First-principles data

Within AM05, ordered Si0.5Ge0.5 (P63/mmc) is found to have a density of states within about 0.2 eV of the Fermi level of 0.357 states/eV per atom and an energy relative to the Cm structure of 261.0 meV/atom.
ordered Ta0.5Nb0.5C (P4/mmm) (at 2.5 GPa) was studied in GGA-PBE, where its density of states within about 0.2 eV of the Fermi level equals 0.334 states/eV per atom and its mean Fermi velocity equals 8.663 10⁵ m/s.
In experiments on unstrained Ni (fcc, Fm-3m), the ordered moment is 0.6 μB (for Ni, 0 K, neutron diffraction). Ni (Fm-3m) (+0.75% biaxial strain in the (111) plane) was studied in GGA-PBEsol, where its density of states within about 0.2 eV of the Fermi level equals 1.676 states/eV per atom, its mean Fermi velocity equals 2.825 10⁵ m/s, its spin polarisation near the Fermi level equals -79.55 %, its largest spin moment on one atom equals 0.612 μB, its energy relative to the unstrained cell equals 1.555 meV/atom and its mean in-plane stress, positive in tension equals 3.326 GPa.
Within r2SCAN meta-GGA, MoMnB2 (I41md) is found to have a density of states within about 0.2 eV of the Fermi level of 0.384 states/eV per atom, a spin polarisation near the Fermi level of 9.63 % and a largest spin moment on one atom of 2.740 μB.
YGa3 (Pm-3m) was studied in GGA-PBE, where its density of states within about 0.2 eV of the Fermi level equals 0.404 states/eV per atom, its shear modulus (Hill average) equals 36.60 GPa, its Young's modulus (Hill average) equals 92.69 GPa, its elastic constant C11 equals 114.3 GPa, its elastic constant C12 equals 41.93 GPa and its elastic constant C44 equals 36.90 GPa.
GeSi6C (Pm) (+2.4% uniaxial strain along [010]) was studied in GGA-PBEsol, where its density of states within about 0.2 eV of the Fermi level equals 0.089 states/eV per atom, its energy relative to the unstrained cell equals 4.471 meV/atom and its uniaxial stress, positive in tension equals 3.575 GPa.
Within GGA-PBE, TaInS2 (P-6m2) (+1.5% uniaxial strain along [1-100]) is found to have a density of states within about 0.2 eV of the Fermi level of 0.317 states/eV per atom, a mean Fermi velocity of 5.081 10⁵ m/s, an energy relative to the unstrained cell of 1.927 meV/atom and a uniaxial stress, positive in tension of 1.863 GPa.
Within GGA-PBE, Sr2PbSnO6 (P4/mmm) (on the lattice of Ba2PbSnO6) (remark: doubtful) is found to have a density of states within about 0.2 eV of the Fermi level of 0.115 states/eV per atom.
PtPd (Pm-3m) was studied in DFT-LDA, where its density of states within about 0.2 eV of the Fermi level equals 1.095 states/eV per atom and its mean Fermi velocity equals 5.279 10⁵ m/s.
Within DFT-LDA, HfWN2 (P-6m2) is found to have a density of states within about 0.2 eV of the Fermi level of 0.346 states/eV per atom and a mean Fermi velocity of 2.806 10⁵ m/s.
Within DFT-LDA, ZrSnTe4 (P2/m) is found to have a density of states within about 0.2 eV of the Fermi level of 0.497 states/eV per atom.
Within GGA-PBEsol, Sr2HfNbO6 (P4/mmm) is found to have a density of states within about 0.2 eV of the Fermi level of 0.210 states/eV per atom.